Within transition-state theory on r²SCAN+rVV10, the reaction Si-CH3 + H2 → Si-H + CH4 of one molecule with one Si-CH3 bond in organosilicate glass (SiCOH) with CH3/Si = 2/3 (Si27C18O45H54 model) (single site chosen for a low-energy transition state: bond length 1.84 Å, Si under attack with 3 O and 1 C neighbors, departing C with 3 H and 1 Si neighbors and angles to the bond of 110°, 111° and 112°) (remark: not checked against measurements; the glass is a bond-switching model; other bonds change too; no tunnelling or back reaction) is found to have a log10 of the prefactor in s⁻¹ (including the zero-point term, 25 °C) of 9.6, a log10 of the rate constant in s⁻¹ (once the molecule is beside the bond, 400 °C) of -12.8, a log10 of the rate per bond in s⁻¹ (in equilibrium with the gas at 1 bar, 400 °C) of -15.5, a log10 of the prefactor in s⁻¹ (including the zero-point term, 400 °C) of 9.7, a log10 of the rate constant in s⁻¹ (once the molecule is beside the bond, 900 °C) of -3.4 and a log10 of the rate per bond in s⁻¹ (in equilibrium with the gas at 1 bar, 900 °C) of -6.0.

The reaction Si-H + HCl → Si-Cl + H2 of one molecule with one Si-H bond in hydrogenated amorphous silicon carbonitride (SiCN:H) with 39% H (modelled as Si36N22C28H54) (at one 1.49 Å bond picked for a low transition state, with the attacked Si bonded to 1 H, 1 N and 2 C, and the leaving H to 1 Si) was studied in transition-state theory on r²SCAN+rVV10 (remark: not checked against measurements; the glass is a bond-switching model; no tunnelling or back reaction), where its log10 of the prefactor in s⁻¹ (including the zero-point term, 25 °C) equals 12.9, its log10 of the rate constant in s⁻¹ (once the molecule is beside the bond, 400 °C) equals 4.5, its log10 of the rate per bond in s⁻¹ (in equilibrium with the gas at 1 bar, 400 °C) equals 0.6, its log10 of the prefactor in s⁻¹ (including the zero-point term, 400 °C) equals 12.8, its log10 of the rate constant in s⁻¹ (once the molecule is beside the bond, 900 °C) equals 8.0 and its log10 of the rate per bond in s⁻¹ (in equilibrium with the gas at 1 bar, 900 °C) equals 3.2.